{"formula": "Mo substituting for one Si atom at a depth of 0.6 Å in Co/Si-terminated CoSi(100)", "xc": "RPBE on rescaled rev-vdW-DF2 geometries", "remark": "the same calculation in rev-vdW-DF2 missed its lab check on pure metals", "E_seg (vs. equivalent site 4.4 Å deep, negative when this site is preferred) [eV]": -0.44}